Simulation summary

We ran DFT (LDA) on SBr in Aea2 (at 4 GPa) (remark: doubtful: it relaxed to a cell whose proportions differ from the given one's by over 8%) and found that its minimum optical phonon frequency ω_min at the Γ point (imaginary modes negative) is 48.43 cm-1.
We ran DFT (r2SCAN) on ZrFe₅O₃ in P31m and found that its minimum optical phonon frequency ω_min at the Γ point (imaginary modes negative) is -104.0 cm-1.
We ran DFT (PBEsol) on Ag₂HgSnS₄ in I-42m and found that its minimum optical phonon frequency ω_min at the Γ point (imaginary modes negative) is 27.11 cm-1.
We ran N12 on MgYAlPb2 in P3m1 and found that its minimum optical phonon frequency ω_min at the Γ point (imaginary modes negative) is 57.05 cm-1.
When Cu₂Al₃ in P-3m1 ([11-20]–[0001] shear strain: +3.6%) is calculated with DFT (LDA), the minimum optical phonon frequency ω_min at the Γ point (imaginary modes negative) is 125.2 cm-1.
When AgCd₂AlS₄ in I-42m is calculated with DFT (r2SCAN), the minimum optical phonon frequency ω_min at the Γ point (imaginary modes negative) is 42.62 cm-1, the lattice thermal conductivity (κxx + κyy + κzz)/3 at 300 K is 2.424 W m⁻¹ K⁻¹, the phonon thermal conductivity perpendicular to the c-axis at 300 K is 2.480 W m⁻¹ K⁻¹, the c-axis lattice thermal conductivity at 300 K is 2.313 W m⁻¹ K⁻¹ and the lattice thermal conductivity (κxx + κyy + κzz)/3 at 300 K with one isotope per element is 2.437 W m⁻¹ K⁻¹.
We ran DFT (PBEsol) on HfPd6Zn in P4/mmm and found that its minimum optical phonon frequency ω_min at the Γ point (imaginary modes negative) is 104.1 cm-1.
When KLiSnS₂ in C2/m (at 4 GPa) is calculated with PET-MAD-S 1.6+D3(BJ) (machine-learned potential), the minimum optical phonon frequency ω_min at the Γ point (imaginary modes negative) is 34.47 cm-1.
When Ba2IrCu in R3m (at 2 GPa) is calculated with hybrid DFT (HSE06), the minimum optical phonon frequency ω_min at the Γ point (imaginary modes negative) is 59.85 cm-1.
When VMnAl in I4mm is calculated with DFT (LDA), the minimum optical phonon frequency ω_min at the Γ point (imaginary modes negative) is 226.8 cm-1.
We ran hybrid DFT (HSE06) on IrPS in P2₁3 and found that its minimum optical phonon frequency ω_min at the Γ point (imaginary modes negative) is 143.3 cm-1.
We ran DFT (PBEsol) on BaCaLa₂O₅ in Immm and found that its minimum optical phonon frequency ω_min at the Γ point (imaginary modes negative) is -160.8 cm-1, its relative permittivity εr (electronic contribution, averaged over directions) is 4.601 and its isotropically averaged refractive index n(λ → ∞) is 2.145.
We ran DFT (PBEsol) on TiSn₃C₄ in P3m1 and found that its minimum optical phonon frequency ω_min at the Γ point (imaginary modes negative) is 70.75 cm-1, its relative permittivity εr (electronic contribution, averaged over directions) is 11.01 and its isotropically averaged refractive index n(λ → ∞) is 3.318.
We ran DFT (PBEsol) on SrO₂ in Immm (ε_[100] = +2%, uniaxial) and found that its minimum optical phonon frequency ω_min at the Γ point (imaginary modes negative) is 172.8 cm-1.
We ran MACE-MPA-0 (machine-learned potential) on SrAu₂SiSSe₃ in P1 (same cell size and shape as SrAg₂SiSSe₃) and found that its minimum optical phonon frequency ω_min at the Γ point (imaginary modes negative) is 28.02 cm-1.
We ran SevenNet-0 (machine-learned potential) on ordered Cs₀.₅Rb₁.₅KAs in P3m1 and found that its minimum optical phonon frequency ω_min at the Γ point (imaginary modes negative) is 35.87 cm-1.